Computed values

formula & space group & theory & remark & bulk modulus B [GPa] \\
\hline
Sc2AlSi2 & Immm & DFT-PBEsol & - & 106 \\
La3P2O & #71 & DFT-PBEsol & - & 88 \\
Cd4SSeTe2 & R3m & Stillinger-Weber (force field) & - & 48 \\
ScNbW4 & #216 & PET-OMAD-S (machine-learned potential) & - & 217 \\
V2MoRh & #123 & MACE-MPA-0 (machine-learned potential) & - & 224 \\
Zr2Ti3Ir & #166 & MACE-MPA-0 (machine-learned potential) & - & 133 \\
Ag2CdHfSe2Te2 & #42 & PET-OMAD-S (machine-learned potential) & - & 48 \\
Cd6Se3STe2 & #5 & DFT-PBEsol & - & 49 \\
MgPdZn2 & I4/mmm & hybrid DFT (HSE06) & - & 95 \\
In2BP2Sb & #156 & PET-OMat-S (machine-learned potential) & doubtful: the cell is unstable against strain in DFT & 51 \\
Ga2AlB2N5 & #8 & MACE-MPA-0 (machine-learned potential) & - & 213 \\
Ba2SrSc & #99 & PET-MAD-S 1.6 (machine-learned potential) & - & 13 \\
In3GaSb4 & I-42m & MACE-MPA-0 (machine-learned potential) & - & 43 \\
SrLuAgS3 & #63 & PET-OMAD-S (machine-learned potential) & - & 53 \\
MgPb4Se5 & #71 & PET-MAD-S 1.6 (machine-learned potential) & - & 49 \\
LaSrMgIn & #216 & PET-OMat-S (machine-learned potential) & - & 32 \\
Ag2CdGeS2Se2 & #42 & PET-OMAD-S (machine-learned potential) & - & 58 \\
ScAlWO6 & #163 & DFT-PBEsol & - & 183 \\
Ti6CuSn2 & P-62m & DFT-PBEsol & - & 125 \\
ScTi7 & #187 & PET-OMAD-S (machine-learned potential) & - & 98 \\
CdIn2PbCl6 & #146 & PET-MAD-S 1.6 (machine-learned potential) & - & 21 \\
CaPbSeO6 & #149 & SevenNet-0 (machine-learned potential) & - & 91 \\
Cu2AgZn & #6 & DFT-PBEsol & - & 138 \\
Co2NiGe2 & #160 & DFT-PBEsol & - & 187 \\